DFT results

Within r2SCAN, MnGa (Cmcm) (+2.4% shear strain between [100] and [010]) is found to have a computed bandgap energy of 0.0 eV. Within r2SCAN, CdZn$_{4}$Te$_{5}$ (I$\bar{4}$m2) is found to have a computed bandgap energy of 1.6 eV. HfMo2SiC4 (P3m1) (on the lattice of TiMo2SiC4) was studied in PBEsol, where its computed bandgap energy equals 0.0 eV. Within HSE06, CaRuN (P4$_{2}$/mmc) is found to have a computed bandgap energy of 0.0 eV. In$_{5}$Ge (Cmmm) was studied in HSE06 (remark: doubtful: it relaxed to a cell whose proportions differ from the given one's by over 8%), where its computed bandgap energy equals 0.0 eV. KCaSb (P6$_{3}$/mmc) (on the lattice of KSrSb) was studied in HSE06, where its computed bandgap energy equals 0.9 eV. Within optPBE-vdW, AuCu5Al2 (I4/mmm) is found to have a computed bandgap energy of 0.0 eV. Within HSE06, AlN (R3m) (at 5 GPa) is found to have a computed bandgap energy of 5.2 eV. Experimentally, AlN (phase not stated) at ambient pressure has a band gap of 6.2 eV (298 K, second group's measurement, ±0.1 eV, optical absorption). NbRhNi$_{4}$ (F$\bar{4}$3m) was studied in LDA, where its computed bandgap energy equals 0.0 eV. Within HSE06, Ba$_{3}$In$_{2}$Zn (P4/mmm) (on the lattice of Ba3Mg2Zn) is found to have a computed bandgap energy of 0.0 eV. Within HSE06, La$_{3}$FeBi (R3m) (-2% biaxial strain in the (0001) plane) is found to have a computed bandgap energy of 0.0 eV. Within HSE06, LaRhCo$_{2}$ (R$\bar{3}$m) is found to have a computed bandgap energy of 0.0 eV. Al$_{2}$AsSb (P$\bar{4}$m2) (+1.2% biaxial strain in the (001) plane) was studied in HSE06, where its computed bandgap energy equals 1.3 eV. B3 BeSe was studied in DD-r2SCANH, where its computed bandgap energy equals 4.0 eV. In the lab, it shows a band gap of 4.0 eV. Pb$_{4}$MgS$_{5}$ (R$\bar{3}$m) (at 1 GPa) was studied in PBEsol (remark: doubtful: the gap is so narrow that the bands may be crossed or inverted), where its computed bandgap energy equals 0.1 eV. Ca$_{3}$Al$_{2}$O$_{6}$ (I4/mmm) (at 6 GPa) was studied in GW (G0W0@r2SCAN), where its computed bandgap energy equals 4.9 eV.